With DFT-PBE, we obtain for a CuPt-ordered In2PAs(11-20) slab (R3m) (8.6 Å thick film) an ionization potential (IP) of 5.06 eV.
Calculations on a wurtzite AlN(10-10) slab (P6_3mc) (13.5 Å thick film) with DFT-PBE yield an ionization potential (IP) of 5.61 eV. When AlN (P63mc) is measured, the ionisation energy is 9.5 eV (air-exposed epitaxial film, unchanged after sputter and anneal, synchrotron ARUPS).
Calculations on a GaAl2N3(11-20) slab (P3m1) (9.4 Å thick film) with DFT-PBE yield an ionization potential (IP) of 5.67 eV.
With HSE06@PBE, we obtain for a Rb2ClI(1 1 0) slab (P4/mmm) (8.8 Å thick film) an ionization potential (IP) of 5.90 eV.
With DFT (LDA), we obtain for the (001) surface of CdBiS2Cl (Pnma) (6.3 Å film) an ionization potential (IP) of 5.63 eV.
Calculations on a wurtzite InP(10-10) slab (10.8 Å thick film) with PBE+D3 yield an ionization potential (IP) of 5.17 eV. In experiments on InP (F-43m), the ionisation energy is 5.7 eV (photoemission threshold).
With DFT (LDA), we obtain for the (11-20) surface of SnC (P3m1) (3.6 Å film) an ionization potential (IP) of 4.45 eV.
With optB88-vdW, we obtain for a (11-20) slab of AlBN2 (approx. thickness: 7 Å, orientation: {110} (parent cubic basis), substitution: As for outermost Al) an ionization potential (IP) of 5.82 eV.